Computed values

| compound | symmetry | system | theory | volume [Å³/atom] |
|---|---|---|---|---|
| YLi₂RbCl₆ | R3̄ | at 6 GPa | PBEsol | 22.8 |